Computed values

vdW-DF-C09 gives cubic lithium zinc phosphide [F-43m, No. 216] a lowest optical phonon at the zone centre (negative if imaginary) of 236.1 cm⁻¹.
MACE-MPA-0 (machine-learned potential) gives wurtzite GaAs [P63mc] a lowest optical phonon at the zone centre (negative if imaginary) of 64.32 cm⁻¹.
DFT-LDA predicts that hexagonal CsBa2PI2 [P-6m2, No. 187] has a lowest optical phonon at the zone centre (negative if imaginary) of 38.79 cm⁻¹.
DFT-LDA gives rhombohedral Zn2AsBr [R3m, No. 160] a lowest optical phonon at the zone centre (negative if imaginary) of 39.84 cm⁻¹.